Relaxed structures from a DFT study of Zr on Si's site at the 90° Shockley partial in Si (Fd-3m)

They can include metastable forms and reference structures, such as a clean host or a free molecule. Learned potentials proposed many of the starting structures, and made any amorphous part.

The defect in the dipole's cell (Si575Zr), relaxed in r2SCAN:
576
Lattice="18.8602 -18.9094 0.0129 21.0645 18.9094 -0.0214 0 0 15.3992" pbc="T T T"
Si 19.634 -16.151 0.012
Si 21.823 -15.349 0.016
Si 21.736 -12.991 0.011
Si 17.281 -12.212 0.012
Si 23.922 -12.162 0.011
Si 10.547 -9.87 0.012
Si 17.259 -9.845 0.01
Si 23.901 -9.82 0.009
Si 19.486 -9.058 0.011
Si 19.522 -6.697 0.012
Si 26.135 -6.698 0.005
Si 8.261 -5.882 0.006
Si 15.073 -5.899 0.005
Si 21.751 -5.906 0.011
Si 28.349 -5.938 0.029
Si 15.173 -3.533 0.005
Si 21.86 -3.548 0.013
Si 3.678 -2.755 0.015
Si 17.449 -2.76 0.007
Si 24.095 -2.757 0.007
Si 17.747 -0.411 0.015
Si 1.077 0.396 0.021
Si 19.988 0.394 0.001
Si 20.262 2.744 0.009
Si 33.977 2.671 -0.004
Si 7.338 2.79 0
Si 13.745 2.891 0.017
Si 29.318 3.425 0.011
Si 22.511 3.543 0.01
Si 36.193 3.527 -0.008
Si 15.955 3.599 0.008
Si 29.353 5.829 0.017
Si 16.017 5.934 0.008
Si 22.618 5.902 0.004
Si 31.605 6.634 -0.005
Si 18.228 6.704 0.003
Si 24.861 6.681 0.007
Si 18.251 9.05 0.002
Si 24.893 9.048 0.001
Si 11.644 9.059 -0.011
Si 13.85 9.819 0.022
Si 20.457 9.847 -0.004
Si 27.127 9.834 0.008
Si 13.829 12.151 0.05
Si 20.423 12.203 -0.008
Si 27.103 12.209 -0.004
Si 22.63 12.995 -0.009
Si 22.535 15.354 -0.013
Si 28.405 -3.595 0.054
Si 30.595 -2.785 0.094
Si 3.343 -0.397 0.076
Si 7.628 0.427 0.07
Si 13.351 0.609 0.265
Si 31.345 -0.657 0.978
Si 11.137 0.614 1.255
Si 11.723 -3.425 1.805
Si 33.52 -0.641 1.793
Si 10.577 2.865 1.76
Si 16.31 -16.152 1.928
Si 18.513 -15.35 1.936
Si 18.418 -12.992 1.933
Si 25.024 -12.959 1.922
Si 13.894 -12.262 1.932
Si 20.626 -12.201 1.934
Si 13.892 -9.868 1.926
Si 20.597 -9.845 1.932
Si 27.19 -9.819 1.908
Si 16.133 -9.067 1.937
Si 29.41 -9.098 1.927
Si 9.431 -9.04 1.938
Si 22.806 -9.045 1.935
Si 29.41 -6.778 1.937
Si 16.169 -6.69 1.94
Si 22.838 -6.695 1.935
Si 9.437 -6.635 1.926
Si 18.417 -5.911 1.939
Si 25.053 -5.913 1.93
Si 11.69 -5.824 1.867
Si 25.144 -3.562 1.935
Si 4.833 -3.531 1.943
Si 18.524 -3.548 1.943
Si 33.796 -2.949 1.945
Si 20.776 -2.756 1.936
Si 14.062 -2.703 1.909
Si 21.033 -0.403 1.935
Si 27.616 -0.439 1.92
Si 23.292 0.395 1.905
Si 37.678 0.395 1.879
Si 16.97 2.749 1.937
Si 23.614 2.743 1.929
Si 4.072 2.762 1.93
Si 32.729 3.367 1.922
Si 19.195 3.541 1.936
Si 25.906 3.498 1.929
Si 6.224 3.608 1.903
Si 12.712 3.726 1.921
Si 32.718 5.788 1.916
Si 19.299 5.896 1.929
Si 25.983 5.874 1.926
Si 12.735 6.033 1.93
Si 14.951 6.731 1.933
Si 21.522 6.696 1.928
Si 8.342 6.767 1.862
Si 28.265 9.036 1.931
Si 14.957 9.058 1.939
Si 21.557 9.056 1.924
Si 17.156 9.84 1.925
Si 23.78 9.848 1.923
Si 17.121 12.183 1.919
Si 23.756 12.213 1.919
Si 19.31 12.988 1.916
Si 25.979 13.012 1.921
Si 19.211 15.34 1.904
Si 21.394 16.145 1.907
Si 21.06 18.502 1.905
Si 31.595 -5.986 1.999
Si 31.583 -3.644 2.049
Si 27.36 -2.793 1.969
Si 7.058 -2.705 1.953
Si 14.534 -0.376 2.011
Si 4.475 0.415 1.996
Si 16.754 0.395 1.964
Si 30.385 2.619 2.008
Si 28.244 6.637 1.952
Si 6.788 -0.339 2.104
Si 29.817 0.308 2.402
Si 11.236 -0.343 3.464
Si 9.466 3.681 3.694
Si 26.09 -9.073 3.84
Si 12.778 -9.033 3.843
Si 12.795 -6.633 3.822
Si 10.662 -2.649 3.753
Si 24.304 -0.406 3.845
Si 36.634 -0.415 3.806
Si 1.086 0.403 3.833
Si 26.527 0.364 3.815
Si 34.364 0.355 3.751
Si 33.998 2.71 3.826
Si 13.685 2.779 3.828
Si 36.217 3.537 3.83
Si 9.449 6.006 3.764
Si 31.609 6.633 3.847
Si 24.872 6.689 3.846
Si 18.241 9.031 3.846
Si 24.909 9.065 3.844
Si 20.447 9.837 3.847
Si 27.148 9.868 3.847
Si 20.416 12.193 3.841
Si 27.145 12.259 3.841
Si 22.62 12.988 3.84
Si 22.52 15.345 3.833
Si 18.126 16.138 3.84
Si 19.639 -16.147 3.862
Si 21.826 -15.345 3.867
Si 15.068 -13.008 3.853
Si 21.731 -12.994 3.86
Si 17.29 -12.212 3.858
Si 23.924 -12.197 3.856
Si 10.549 -9.871 3.857
Si 23.891 -9.854 3.856
Si 17.265 -9.849 3.857
Si 19.49 -9.061 3.858
Si 19.525 -6.702 3.858
Si 26.096 -6.746 3.854
Si 28.311 -6.044 3.856
Si 15.058 -5.872 3.863
Si 21.75 -5.907 3.859
Si 8.323 -5.801 3.86
Si 28.335 -3.736 3.872
Si 21.854 -3.552 3.858
Si 34.848 -3.649 3.894
Si 15.133 -3.495 3.871
Si 8.311 -3.386 3.852
Si 3.654 -2.761 3.857
Si 24.08 -2.761 3.857
Si 17.427 -2.746 3.871
Si 3.323 -0.403 3.861
Si 17.722 -0.397 3.931
Si 13.435 0.422 3.904
Si 19.989 0.395 3.89
Si 20.27 2.746 3.86
Si 26.986 2.697 3.882
Si 7.291 2.892 3.855
Si 15.904 3.544 3.856
Si 22.519 3.543 3.853
Si 29.356 5.823 3.899
Si 15.996 5.894 3.854
Si 22.626 5.906 3.85
Si 18.21 6.681 3.851
Si 11.643 6.768 3.851
Si 11.641 9.087 3.857
Si 13.857 9.816 3.865
Si 13.845 12.142 3.886
Si 16.035 12.927 3.867
Si 30.467 -2.866 4.004
Si 29.322 3.422 3.954
Si 7.699 0.602 4.122
Si 29.875 -0.637 4.59
Si 9.904 0.605 5.122
Si 27.681 -0.62 5.584
Si 10.443 2.849 5.627
Si 11.714 -3.434 5.738
Si 33.452 -0.442 5.718
Si 37.733 0.402 5.725
Si 8.355 6.744 5.714
Si 16.303 -16.153 5.785
Si 18.508 -15.355 5.79
Si 18.413 -12.997 5.788
Si 25.02 -12.947 5.796
Si 13.943 -12.205 5.779
Si 20.622 -12.209 5.788
Si 20.588 -9.854 5.786
Si 13.918 -9.829 5.767
Si 27.195 -9.833 5.76
Si 22.796 -9.063 5.781
Si 29.401 -9.072 5.793
Si 9.43 -9.045 5.782
Si 16.154 -9.048 5.78
Si 29.402 -6.75 5.8
Si 16.186 -6.681 5.778
Si 22.819 -6.717 5.785
Si 9.436 -6.643 5.781
Si 31.61 -6.018 5.825
Si 18.431 -5.907 5.783
Si 25.029 -5.949 5.78
Si 11.684 -5.831 5.761
Si 25.089 -3.615 5.786
Si 4.815 -3.543 5.774
Si 18.54 -3.548 5.784
Si 27.296 -2.907 5.778
Si 20.791 -2.753 5.787
Si 33.717 -2.81 5.775
Si 7.026 -2.706 5.768
Si 14.023 -2.698 5.82
Si 21.073 -0.403 5.802
Si 4.304 0.406 5.82
Si 23.313 0.403 5.792
Si 16.955 2.745 5.787
Si 4.072 2.771 5.781
Si 23.6 2.753 5.785
Si 19.189 3.535 5.781
Si 25.873 3.529 5.783
Si 32.865 3.512 5.78
Si 6.23 3.627 5.799
Si 12.657 3.579 5.755
Si 12.702 5.924 5.762
Si 19.295 5.894 5.778
Si 25.972 5.896 5.778
Si 32.787 5.885 5.768
Si 14.918 6.683 5.776
Si 21.52 6.689 5.774
Si 28.227 6.672 5.791
Si 14.943 9.019 5.781
Si 21.554 9.05 5.771
Si 28.257 9.058 5.776
Si 17.152 9.799 5.776
Si 23.778 9.839 5.768
Si 17.136 12.136 5.774
Si 23.749 12.204 5.764
Si 19.314 12.98 5.768
Si 25.968 13.005 5.761
Si 19.232 15.338 5.763
Si 21.414 16.146 5.765
Si 21.123 18.51 5.753
Si 31.591 -3.697 5.858
Si 6.517 -0.373 5.881
Si 16.595 0.403 5.856
Si 30.642 2.685 5.861
Si 14.271 -0.337 5.951
Si 31.275 0.381 6.118
Si 9.811 -0.373 7.308
Si 10.41 -2.68 7.595
Si 26.773 0.337 7.589
Si 34.522 0.365 7.621
Si 9.462 3.672 7.587
Si 9.44 5.995 7.641
Si 19.635 -16.15 7.72
Si 21.824 -15.349 7.719
Si 15.071 -12.997 7.711
Si 21.736 -12.992 7.714
Si 17.293 -12.203 7.714
Si 23.921 -12.164 7.713
Si 10.551 -9.859 7.71
Si 17.264 -9.837 7.712
Si 23.9 -9.822 7.709
Si 19.491 -9.053 7.712
Si 12.788 -9.05 7.694
Si 26.108 -9.042 7.687
Si 12.819 -6.665 7.673
Si 19.525 -6.692 7.714
Si 26.132 -6.702 7.703
Si 8.26 -5.879 7.704
Si 15.076 -5.896 7.706
Si 21.754 -5.902 7.713
Si 28.346 -5.941 7.722
Si 28.395 -3.597 7.728
Si 34.828 -3.645 7.671
Si 8.186 -3.506 7.695
Si 15.176 -3.53 7.707
Si 21.862 -3.543 7.717
Si 3.68 -2.755 7.72
Si 17.452 -2.757 7.711
Si 24.097 -2.752 7.711
Si 17.755 -0.409 7.723
Si 24.457 -0.409 7.667
Si 36.731 -0.414 7.664
Si 1.078 0.397 7.746
Si 20 0.394 7.714
Si 20.262 2.745 7.709
Si 27.024 2.701 7.67
Si 34.016 2.703 7.709
Si 7.336 2.789 7.7
Si 13.743 2.89 7.717
Si 29.332 3.448 7.713
Si 22.508 3.543 7.708
Si 36.224 3.547 7.702
Si 15.953 3.601 7.708
Si 29.36 5.846 7.699
Si 16.016 5.936 7.706
Si 22.615 5.903 7.703
Si 31.611 6.649 7.69
Si 11.644 6.736 7.683
Si 18.227 6.702 7.705
Si 24.857 6.684 7.701
Si 18.252 9.046 7.706
Si 11.644 9.058 7.69
Si 24.89 9.052 7.697
Si 13.859 9.794 7.706
Si 20.457 9.847 7.698
Si 27.121 9.85 7.694
Si 13.848 12.117 7.721
Si 20.424 12.202 7.696
Si 27.099 12.22 7.689
Si 16.032 12.928 7.682
Si 22.632 12.996 7.694
Si 22.538 15.355 7.694
Si 18.118 16.131 7.68
Si 30.611 -2.877 7.811
Si 3.344 -0.397 7.789
Si 7.624 0.427 7.769
Si 13.349 0.609 7.965
Si 31.192 -0.632 8.249
Si 11.134 0.614 8.955
Si 33.339 -0.619 9.373
Si 11.723 -3.422 9.504
Si 10.577 2.864 9.46
Si 16.311 -16.154 9.645
Si 18.514 -15.35 9.644
Si 18.418 -12.992 9.638
Si 25.022 -12.961 9.623
Si 13.897 -12.253 9.633
Si 20.627 -12.2 9.637
Si 13.896 -9.86 9.626
Si 20.6 -9.843 9.634
Si 27.187 -9.824 9.608
Si 16.136 -9.062 9.638
Si 29.403 -9.1 9.628
Si 9.432 -9.032 9.634
Si 22.809 -9.042 9.636
Si 29.404 -6.779 9.635
Si 16.173 -6.685 9.642
Si 22.843 -6.691 9.636
Si 9.438 -6.63 9.625
Si 18.422 -5.907 9.641
Si 25.06 -5.907 9.629
Si 11.691 -5.82 9.566
Si 25.157 -3.555 9.635
Si 4.834 -3.532 9.647
Si 18.531 -3.543 9.647
Si 33.77 -2.911 9.61
Si 20.785 -2.751 9.642
Si 14.062 -2.701 9.609
Si 21.076 -0.401 9.638
Si 27.65 -0.432 9.626
Si 23.359 0.39 9.607
Si 37.667 0.391 9.64
Si 23.62 2.744 9.621
Si 4.072 2.76 9.634
Si 16.968 2.753 9.638
Si 32.736 3.391 9.623
Si 19.195 3.541 9.636
Si 25.905 3.501 9.611
Si 6.224 3.607 9.605
Si 12.711 3.726 9.621
Si 32.722 5.807 9.613
Si 19.299 5.895 9.63
Si 25.983 5.88 9.615
Si 12.735 6.033 9.63
Si 14.951 6.731 9.633
Si 21.522 6.696 9.628
Si 28.232 6.68 9.616
Si 8.341 6.764 9.563
Si 14.957 9.057 9.64
Si 21.557 9.056 9.625
Si 28.258 9.065 9.613
Si 17.155 9.841 9.628
Si 23.781 9.848 9.623
Si 17.119 12.183 9.626
Si 23.756 12.212 9.621
Si 19.309 12.987 9.621
Si 25.979 13.011 9.622
Si 19.208 15.338 9.615
Si 21.393 16.144 9.616
Si 21.054 18.5 9.638
Si 31.617 -6.08 9.678
Si 31.626 -3.777 9.69
Si 27.378 -2.785 9.657
Si 7.059 -2.705 9.655
Si 14.534 -0.374 9.711
Si 4.479 0.415 9.703
Si 16.753 0.399 9.665
Si 30.388 2.679 9.692
Si 6.791 -0.339 9.807
Si 29.876 0.355 9.844
Si 11.236 -0.343 11.163
Si 9.467 3.68 11.395
Si 26.099 -9.06 11.54
Si 12.779 -9.027 11.542
Si 12.796 -6.628 11.522
Si 10.662 -2.649 11.453
Si 36.493 -0.428 11.51
Si 34.13 0.28 11.475
Si 1.093 0.403 11.547
Si 33.955 2.668 11.531
Si 13.686 2.78 11.528
Si 22.524 3.541 11.548
Si 36.183 3.513 11.534
Si 22.629 5.905 11.548
Si 9.449 6.005 11.464
Si 31.606 6.646 11.542
Si 24.874 6.688 11.542
Si 18.239 9.032 11.548
Si 24.91 9.063 11.543
Si 20.446 9.836 11.549
Si 27.15 9.865 11.548
Si 20.413 12.192 11.545
Si 27.147 12.256 11.543
Si 22.62 12.985 11.543
Si 22.517 15.341 11.538
Si 18.098 16.144 11.537
Si 19.641 -16.147 11.568
Si 21.828 -15.342 11.569
Si 15.052 -13.024 11.555
Si 21.734 -12.99 11.562
Si 17.278 -12.222 11.559
Si 23.927 -12.19 11.558
Si 10.55 -9.862 11.555
Si 17.262 -9.854 11.558
Si 23.898 -9.845 11.557
Si 19.489 -9.062 11.558
Si 19.53 -6.701 11.559
Si 26.113 -6.727 11.553
Si 28.328 -6.007 11.559
Si 15.059 -5.87 11.563
Si 21.758 -5.901 11.56
Si 8.324 -5.802 11.56
Si 28.365 -3.685 11.572
Si 34.81 -3.618 11.58
Si 15.134 -3.493 11.57
Si 21.873 -3.545 11.561
Si 8.312 -3.387 11.552
Si 30.57 -2.965 11.61
Si 3.653 -2.765 11.561
Si 17.428 -2.744 11.57
Si 24.106 -2.75 11.561
Si 3.328 -0.406 11.569
Si 17.729 -0.395 11.626
Si 24.385 -0.398 11.563
Si 13.433 0.423 11.602
Si 20.001 0.394 11.582
Si 26.639 0.374 11.566
Si 20.275 2.745 11.558
Si 26.983 2.726 11.569
Si 7.293 2.891 11.556
Si 15.903 3.549 11.558
Si 29.267 3.537 11.58
Si 15.994 5.9 11.558
Si 29.333 5.9 11.555
Si 18.209 6.682 11.552
Si 11.642 6.768 11.551
Si 11.639 9.087 11.558
Si 13.859 9.805 11.573
Si 13.844 12.126 11.601
Si 16.019 12.949 11.56
Si 7.704 0.602 11.823
Si 30.404 -0.663 11.888
Si 9.908 0.606 12.824
Si 10.445 2.849 13.328
Si 11.713 -3.435 13.438
Si 27.801 -0.561 13.392
Si 37.674 0.386 13.397
Si 30.543 2.81 13.423
Si 8.355 6.744 13.414
Si 21.086 18.506 13.44
Si 16.286 -16.164 13.48
Si 18.496 -15.36 13.488
Si 18.408 -13.001 13.487
Si 25.021 -12.946 13.495
Si 13.928 -12.212 13.477
Si 20.619 -12.208 13.487
Si 20.592 -9.851 13.486
Si 13.913 -9.834 13.466
Si 27.194 -9.833 13.46
Si 16.149 -9.052 13.479
Si 22.802 -9.054 13.481
Si 29.397 -9.072 13.492
Si 9.431 -9.047 13.484
Si 29.395 -6.751 13.503
Si 16.184 -6.684 13.477
Si 22.833 -6.705 13.485
Si 9.436 -6.645 13.482
Si 31.598 -6.02 13.537
Si 18.43 -5.908 13.481
Si 25.047 -5.927 13.48
Si 11.684 -5.832 13.461
Si 25.137 -3.587 13.485
Si 4.818 -3.549 13.476
Si 18.541 -3.549 13.481
Si 27.355 -2.851 13.499
Si 20.793 -2.753 13.483
Si 33.695 -2.78 13.476
Si 7.028 -2.708 13.468
Si 14.022 -2.697 13.519
Si 33.037 -0.484 13.458
Si 21.078 -0.404 13.494
Si 4.315 0.407 13.518
Si 16.594 0.403 13.549
Si 23.32 0.402 13.482
Si 16.956 2.745 13.485
Si 4.076 2.771 13.48
Si 23.601 2.753 13.484
Si 19.191 3.535 13.479
Si 25.871 3.533 13.482
Si 32.822 3.495 13.471
Si 6.233 3.628 13.499
Si 12.658 3.58 13.455
Si 12.703 5.925 13.462
Si 19.297 5.894 13.477
Si 25.97 5.899 13.479
Si 32.771 5.871 13.466
Si 14.916 6.689 13.483
Si 21.524 6.688 13.474
Si 28.226 6.669 13.495
Si 14.939 9.028 13.496
Si 21.556 9.048 13.471
Si 28.258 9.054 13.482
Si 17.146 9.808 13.473
Si 23.781 9.835 13.469
Si 17.123 12.148 13.467
Si 23.751 12.2 13.465
Si 19.305 12.985 13.467
Si 25.971 12.997 13.465
Si 19.211 15.342 13.46
Si 21.399 16.145 13.462
Si 31.593 -3.702 13.568
Si 6.525 -0.374 13.581
Si 14.27 -0.336 13.648
Zr 30.309 0.309 14.222
Si 9.814 -0.374 15.009
Si 34.39 0.319 15.246
Si 10.411 -2.681 15.295
Si 36.648 -0.412 15.326
Si 26.695 0.335 15.316
Si 9.463 3.674 15.287
Si 9.441 5.996 15.341
Si 15.057 -13.012 15.405
Si 12.784 -9.057 15.394
Si 26.109 -9.038 15.386
Si 12.816 -6.67 15.372
Si 34.811 -3.644 15.366
Si 8.187 -3.509 15.395
Si 24.401 -0.41 15.388
Si 26.999 2.694 15.381
Si 11.646 6.737 15.381
Si 16.022 12.933 15.379
Si 18.099 16.138 15.378
